First-principles data

According to r²SCAN+D3(BJ), Ta6MoW3 (Amm2) has a computed energy gap of 0.0 eV.
According to HSE06, Nb$_8$Tl (Fmmm, orthorhombic) (at the lattice parameters of Nb$_8$Al) has a computed energy gap of 0.0 eV.
According to LDA, TiBaN2 (P4/nmm) has a computed energy gap of 0.4 eV.
At the HISS level, NbW$_2$S$_4$Te$_2$ (Cm, monoclinic) (under 1.5 GPa pressure) shows a computed energy gap of 0.0 eV.
At the DD-RSH-CAM level, Ba2ZnP2 (Ibam) shows a computed energy gap of 1.4 eV.
According to DD-PBE0, CaS (P6$_3$/mmc, hexagonal) (+0.5% [11-20] uniaxial strain) has a computed energy gap of 4.0 eV. When unstrained CaS (Fm-3m) is measured, the band gap is 4.41 eV.
According to r²SCAN+D4, zinc-blende CdS (F-43m, cubic) (+2.4% [111] uniaxial strain) has a computed energy gap of 1.5 eV. Experimentally, unstrained CdS (sphalerite, F-43m) has a band gap of 2.42 eV (298 K).
According to HSE06, KTlS (P3m1, trigonal) (at the lattice parameters of RbTlS) has a computed energy gap of 2.1 eV.
According to HSEsol, CoRh2Pt (I-4m2) has a computed energy gap of 0.0 eV.
At the HSE12s level, ZnLa$_3$O (Pm-3m, cubic) shows a computed energy gap of 0.0 eV.
According to HSE06, CdIn$_2$S$_4$ (P-42m, tetragonal) has a computed energy gap of 2.5 eV. In the lab, CdIn2S4 (Fd-3m) shows a band gap of 2.28 eV (300 K, indirect, absorption).
According to PBE0, dreyerite (BiVO$_4$) has a computed energy gap of 4.6 eV.
According to PBEsol, Na$_2$AuCoO$_4$ (Cm, monoclinic) (remark: doubtful: it relaxed to a cell whose proportions differ from the given one's by over 8%) has a computed energy gap of 0.5 eV.
According to r²SCANh, InO (I4/mmm, tetragonal) ((001) in-plane biaxial strain of +2%) has a computed energy gap of 1.3 eV.
At the HSE06+D3(BJ) level, SbO$_2$At (Cmcm, orthorhombic) ((001) in-plane biaxial strain of -1%) shows a computed energy gap of 0.0 eV.
According to PBEsol, SnGe$_9$Si$_2$ (P3m1, trigonal) has a computed energy gap of 0.0 eV.
According to WC, GaAl$_4$PSb$_4$ (R3m, rhombohedral) ((0001) in-plane biaxial strain of +3%) (remark: doubtful: the gap is so narrow that the bands may be crossed or inverted) has a computed energy gap of 0.1 eV.
At the HSE06 level, Mg$_2$HgZn$_2$Se$_5$ (R3m, rhombohedral) (+1% [11-20] uniaxial strain) shows a computed energy gap of 1.4 eV.
According to PBEsol, Ru$_3$CN$_2$ (Amm2, orthorhombic) (at the lattice parameters of Ta$_3$CN$_2$) has a computed energy gap of 0.0 eV.
According to vdW-DF-cx, Mn$_3$V$_2$O$_8$ (P-1, triclinic) (at the lattice parameters of Zn$_3$V$_2$O$_8$) has a computed energy gap of 0.3 eV.
At the HSE06 level, Mg$_4$SeTe$_3$ (I-42m, tetragonal) ((001) in-plane biaxial strain of -1.6%) shows a computed energy gap of 3.1 eV.
According to HSE06, LaAuGa$_6$ (P4/mmm, tetragonal) has a computed energy gap of 0.0 eV.
At the r²SCAN+D3(BJ)-ATM level, IrCsS2 (P-3m1) shows a computed energy gap of 1.5 eV.
According to HSE06, Ruddlesden-Popper Ba$_2$SnO$_4$ (I4/mmm, tetragonal) (under +1.5% shear between [001] and [100]) has a computed energy gap of 4.4 eV.